First-principles data

| Crystal | Symmetry | System | Theory | Remark | Result |
|---|---|---|---|---|---|
| Ca2Rh | I4/mcm | - | r2SCAN | - | calculated band gap 0.00 eV |
| Sn₂SeSTe₂ | Pm | - | MACE-MPA-0 (machine-learned potential) | doubtful: it includes the strain energy of another functional's geometry | energy of mixing from SnSTe and SnSeTe in the P21/m structure 4.901 meV/atom |
| Ga₁₄Se₇BiTe₁₃ | P1 | - | r2SCAN | doubtful | largest spin moment on one atom 0.062 μB |
| ZrPdIn₂ | - | (001)-oriented film, roughly 10 angstroms thick, using the ordered phase's crystallographic axes | HSE06 | - | calculated band gap 0.00 eV |
| Yb₃Si₅ | P31m | Zn_Si (3-fold site), substitution level 1/15 | PBEsol | - | substitution energy 0.74 eV |
| Y₂PdAg | P4/mmm | Pd_Y⁰, supercell of 32 atoms | HSE06 | - | density of states within about 0.4 eV of the Fermi level 0.552 states/eV per atom |
| YPdAu₄ | R3m | Cd_Au (6-fold site), x_Cd = 25% | r2SCAN+rVV10 | - | density of states within about 0.4 eV of the Fermi level 0.402 states/eV per atom |
| VRh3 | Pm-3m | - | WC | - | density of states within about 0.4 eV of the Fermi level 0.753 states/eV per atom |
| Hf₃Zn₃N | Fd-3m | Ag_Zn (6-fold site), substitution level 1/12 | PET-MAD-S 1.6 (machine-learned potential) | - | substitution energy 0.38 eV |
| 1T-tin diselenide | - | Si_Sn, substitution level 1/9 | r2SCAN+rVV10 | - | lattice constant a 3.794 Å; lattice constant c 6.240 Å; mean distance from the doped site to its 6 nearest neighbours 2.519 Å; change in volume per atom -1.769 % |
| YSc₄GaN₆ | P2/m | - | PBEsol | - | calculated gap between filled and empty levels 0.190 eV; calculated widest gap near the Fermi level 0.211 eV |
| TiPdIn | P6₃/mmc | Pd_Ti⁰, supercell of 36 atoms | r2SCAN+SOC | - | density of states within about 0.4 eV of the Fermi level 0.640 states/eV per atom |
| Ru4Rh3Ni | P-6m2 | (11-20) surface, 4.0 Å film | HSE06 | - | magnetic moment 0.80 μB/atom |
| BaAuSn | Imm2 | (1 0 0) slab, thickness t = 7.4 Å | r2SCAN | - | work function 3.02 eV |
| La2Rh2Ga | Cmce | - | SG4 | - | density of states within about 0.2 eV of the Fermi level 0.838 states/eV per atom |
| Sr2Pd3InGe4 | P-4m2 | neutral O interstitial, 30-atom cell, from the pure elements | SevenNet-l3i5 (machine-learned potential) | - | formation energy -1.77 eV |
| ZrTiGeSi₃ | C2 | (1 0 0) slab, thickness t = 4.3 Å | PBEsol | - | surface energy 1.63 J/m2 |
| EuCdSn | P6₃mc | (10-10) slab, thickness t = 16.9 Å | HISS | - | spin polarisation near the Fermi level 25.53 %; largest spin moment on one atom 7.106 μB |
| Cu₄CoSnSiS₇ | P1 | - | r2SCAN+rVV10 | not the ground state | calculated band gap 0.52 eV |
| zincblende cobalt mononitride | - | - | PBEsol+DMFT | - | largest lasting moment of a d shell in the paramagnet 0.284 μB; largest instantaneous moment of a d shell 1.642 μB; mass enhancement of the quasiparticles 1.455 |
| RbSb2 | C2/m | (110) surface, 8.0 Å film | HSE06 | - | ionization potential 3.39 eV |
| TiTa₂Si₂Ge₄ | C2 | - | PET-MAD-S 1.6 (machine-learned potential) | - | formation energy -0.33 eV/atom |
| V₄AlSe₈ | F-43m | - | PBEsol | - | volume 19.5 Å³/atom |
| TaPd | P4/nmm | Mn_Ta, substitution level 1/16 | r2SCAN | - | substitution energy 0.30 eV |